Computed values

| Compound | Symmetry | Case | Functional | Remark | Result |
|---|---|---|---|---|---|
| ZnNiPdSr (11-20) surface | No. 160 | film thickness 4.3 Å | N12 | - | electronic DOS in a window of about ±0.2 eV centered on the Fermi energy 0.601 states/eV per atom |
| In₂Lu₆S₇O₅ | No. 1 | - | PBEsol | - | average electron effective mass 0.48 m₀ |
| ZrPt2Si2 | P4/nmm | (100) surface, 3.9 Å film | r²SCAN | - | mean NN distance 2.425 Å; film thickness t from the outermost nuclear positions 2.423 Å; closest atom–atom distance 2.348 Å |
| ZnCd₂S₃ (100) surface | No. 31 | film thickness 8.0 Å | PBEsol | - | EA 4.18 eV |
| Ni₂CoSr (11-20) surface | No. 166 | film thickness 6.0 Å | r²SCAN | - | surface formation energy 1.39 J m⁻² |
| Sc₄SeS₃ | No. 65 | point defect Cl_S (site 1 of 2), 1 out of 12 | SOGGA | - | electronic DOS in a window of about ±0.4 eV centered on the Fermi energy 0.524 states/eV per atom |
| Zn3S2Te | Imm2 | neutral Zn vacancy (next to 3 S and 1 Te), 30-atom cell, from the pure elements | PBEsol | - | formation enthalpy 2.81 eV |
| In₃CuNi | No. 156 | point defect Pb_In (next to 3 Cu, 6 In and 2 Ni), 1 out of 18 | r2SCAN+SOC | doubtful: it includes the strain energy of another functional's geometry | substitution energy 0.93 eV |
| Zn₂CdMgO₄ (100) surface | No. 119 | film thickness 8.8 Å | PBEsol | - | EA 4.01 eV |
| M-type gadolinium tantalate | No. 15 | point defect Cr_Ta, 1 out of 4 | AM05+U | - | total spin magnetic moment of the cell 29 μB; largest local magnetic moment (spin contribution) 6.870 μB |
| dicalcium cuprate (100) surface | No. 71 | film thickness 9.7 Å | PBEsol+U | - | electronic DOS in a window of about ±0.2 eV centered on the Fermi energy 0.214 states/eV per atom |
| AlGaSe₃ | - | point defect V_Se⁰ (next to 2 Al and 1 Ga) in a sheet, 60-atom host supercell | HSE06 | doubtful | EA 3.91 eV |
| Li8Pb3 | C2/m | Cd substituting for Pb (14-fold site), 1 in 9 | OFR2 | - | electronic DOS in a window of about ±0.4 eV centered on the Fermi energy 0.264 states/eV per atom |
| RhNi3Se8 | P-3m1 | - | r2SCAN+rVV10 | - | V/N 18.5 Å3/atom |
| Ga₂NAs | No. 6 | point defect P_N (site 3 of 3), 1 out of 6 | r²SCAN | - | length of lattice vector a 6.488 Å; cell parameter along the b axis 3.633 Å; c 8.914 Å; ⟨d⟩ from the doped site to its 4 NNs 2.369 Å; ΔV/V (per-atom volumes) 5.643 % |
| kotulskite (PdTe) | P63/mmc | (10-10) surface, 10.8 Å film | PET-OMat-S (machine-learned potential) | - | surface formation energy 0.38 J m⁻² |
| CuHf₂Ge | No. 11 | - | PET-OMat-S (machine-learned potential) | without LO-TO splitting | highest optical phonon frequency at Γ 247 1/cm |
| GaAu₂Mg₃Ca₂ (010) surface | No. 8 | film thickness 4.4 Å | SOGGA | doubtful: it includes the strain energy of another functional's geometry | surface formation energy 0.96 J m⁻² |
| NiPt₃O₈ | No. 166 | sheet, 2-layer stack | rVV10 | - | EA 6.75 eV |
| B1 indium phosphide | - | point defect Pt_In, 1 out of 16 | rMS-RPBEl | - | electronic DOS in a window of about ±0.4 eV centered on the Fermi energy 0.424 states/eV per atom |
| keithconnite (Pd₂₀Te₇) | - | point defect Mn_Pd (site 3 of 4), 1 out of 20 | PBEsol | - | substitution energy 0.64 eV |
| Ni7Cu5 | Pmm2 | - | r²SCAN | - | V/N 10.9 Å3/atom |
| GdPd2O4 | I41/a | neutral C interstitial, 28-atom cell, from the pure elements | BEEF-vdW | doubtful: it includes the strain energy of another functional's geometry | formation enthalpy 2.64 eV |
| Bi₃Sb₉Se₁₀Cl₂Te₆ | No. 1 | near pair | r2SCAN+D3(BJ) | - | closest separation of the Cl atom pair 3.607 Å |